compound  system  theory  remark  change in the interfacial barrier EC − EF on ferroelectric switching (P away from minus toward the electrode) [eV]
CoAl(110)/wz-ZnO(0001)/CoAl(110) stack in short circuit  8 cation planes thick, CsCl-type CoAl strained to fit the film, single domain  LDA on r2SCAN+rVV10 geometries  the same calculation in r2SCAN+rVV10 missed its lab check; an interface reacted; carriers spilled into the film in r2SCAN+rVV10, so barriers and fields reflect a pinned band edge, not the interface; includes any change in the interface's bonding  -0.95
short-circuited Mo(110)/HfO2(001)/Mo(110) capacitor with a polar Pca2_1 film  8 cation planes thick, bcc Mo strained to fit the film, abrupt single-domain model, polarization counted from cubic fluorite, with 1/2 H added for each outermost cation at its top interface, at the bottom electrode  TASK on r2SCAN+rVV10 geometries  the same calculation in r2SCAN+rVV10 missed its lab check; includes any change in the interface's bonding  -0.46
a shorted capacitor of polar (Pca21) ZrO2 (001) between B-ended ZrB2(0001) electrodes  8 cation planes thick, AlB2-type ZrB2 strained to fit the film, abrupt single-domain model, polarization counted from cubic fluorite  TASK on r2SCAN+rVV10 geometries  the same calculation in r2SCAN+rVV10 missed its lab check; includes any change in the interface's bonding  -0.53
ferroelectric orthorhombic (Pca2_1) HfO2(111) sandwiched between short-circuited Ni(111) electrodes  6 cation monolayers, single-domain state, abrupt contacts to face-centred cubic Ni strained onto the film, P defined relative to centrosymmetric cubic fluorite  RPBE on r2SCAN+rVV10 geometries  the same calculation in r2SCAN+rVV10 missed its lab check; includes any change in the interface's bonding  -0.04